DFT results

## Ca1 Hf2 N4 Zr1 (space group R-3m)
r²SCAN results
shear modulus: 157 GPa
Young's modulus: 380 GPa

## B-Ta2O5 (space group C2/c)
DD-r2SCANH with spin-orbit coupling results
excess of the least direct gap over the band gap by DD-r2SCANH: 0.22 eV

## Cd1 Hg1 In1 O14 Ta3 Tl2 (space group C2/c)
r2SCAN+rVV10 results
theoretical band gap: 1.34 eV

## Ba2 K1 Li3 O9 Y2 Zr1 (space group C222_1)
r²SCAN results
density: 4.84 g/cm³
energy above competing phases: 32 meV/atom
cohesive energy: 5.72 eV/atom

## Na3 O1 Sb1 (space group P2_1), (110) surface
r2SCAN+rVV10 results
surface energy: 0.45 J/m2

## Chevrel-phase MgMo3Se4 (space group P-1)
r2SCAN+rVV10 results
density: 6.54 g/cm³
energy above competing phases: 22 meV/atom
cohesive energy: 4.60 eV/atom

## Ge1 S1 Sn1 Te1 (space group P6_3mc)
r²SCAN results
magnetic moment: 0.00 μB/atom

## Cd1 Ni2 O4 (space group I4_1/amd), (211) surface
r²SCAN results
remark: may be polar
surface energy: 1.16 J/m2

## 1T-silicon ditelluride (space group P-3m1), (10-10) surface
r2SCAN+D4 results
surface energy: 0.14 J/m2

## Ba1 Mg2 O12 P2 Tl1 V1 (space group P-3)
r2SCAN+rVV10 results
density: 4.77 g/cm³
energy above competing phases: 96 meV/atom
cohesive energy: 5.41 eV/atom

## Cs1 Li1 O1 (space group P2_1/c)
optB86b-vdW results
formation energy: -1.55 eV/atom

## BiCuOS (space group P4/nmm)
r2SCAN+D4 results
magnetic moment: 0.00 μB/atom